Task: estimate the DFT-r2SCAN result for In7Ga8Al16WO48 [C2].
Answer: volume 11.6 Å³/atom

Task: estimate the r2SCAN+rVV10 result for NbSe [P63/mmc].
Answer: bulk modulus 161 GPa

Q: What does DFT-r2SCAN give for Mn3Al2Ge [Cmmm]?
A: The energy of the cheapest swap of two unlike atoms is 0.08 eV.

Q: What does r2SCAN+rVV10 give for Ca9O2Sn3 [P-3m1]?
A: The formation energy is -1.47 eV/atom.